We ran HSEsol on GeSU in P4/nmm and found that its magnetic moment per atom is 0.69 μB/atom.

When Co2Pd2Ni3 in Cm (+3% shear strain between [010] and [100]) is calculated with PBEsol, the magnetic moment per atom is 0.90 μB/atom.

When Tl2VCl5Br in I4mm is calculated with vdW-DF2, the magnetic moment per atom is 0.11 μB/atom.

When CdMnSe₂ in Cm is calculated with r²SCAN, the magnetic moment per atom is 0.00 μB/atom.

We ran rev-vdW-DF2 on manganese disulfide (MnS₂) in P3̄m1 and found that its magnetic moment per atom is 0.94 μB/atom.

We ran MGGAC on F₆MoSb in R3̄ (on the lattice of MoBiF6) and found that its magnetic moment per atom is 0.38 μB/atom.

When MoSeTaTe₃ in P3m1 is calculated with r2SCAN+rVV10, the magnetic moment per atom is 0.14 μB/atom.

We ran MS1 on LaMn₂NSi in Cmcm and found that its magnetic moment per atom is 0.00 μB/atom.

When PdRu₆Sn₄ in P3m1 (at 9 GPa) is calculated with AM05+SOC, the magnetic moment per atom is 0.00 μB/atom.

When HgMn₃Se₃Te in P3m1 is calculated with LDA (remark: not the ground state), the magnetic moment per atom is 1.87 μB/atom.

When EuFSbZn in P4/nmm (+0.75% shear strain between [001] and [100]) is calculated with PBEsol+SOC, the magnetic moment per atom is 1.72 μB/atom.

We ran optB88-vdW on C₂Ga₂MnV₃ in P3̄m1 (P-3m1 order with 17% unlike pairs) and found that its magnetic moment per atom is 0.33 μB/atom.